Crystal & Symmetry & Functional & Result \\
\hline
Mn$_{5}$Sn intermetallic & Cmmm, No. 65 & DFT (r2SCAN) & bulk modulus K 77 GPa \\
Zr2Rh3Sn2 & R3m & DFT (r2SCAN) & atomic volume 19 Å³ per atom \\
Ba$_{2}$LaAg$_{2}$TaO$_{8}$ & P4/mmm, No. 123 & DFT (r2SCAN) & unscreened Drude plasma frequency ħω_p 3.20 eV; minimum unscreened plasma energy over polarizations 0.47 eV; lowest plasmon energy 1.85 eV; interband threshold energy E$_{ib}$ 1.41 eV; energy width of the transparent range above the plasmon 0.00 eV; solar absorptance of an opaque sample 70 % \\
C$_{11}$H$_{17}$ClO$_{3}$Pd & P$\bar{1}$, No. 2 & r²SCAN+rVV10 & calculated band gap 2.3 eV \\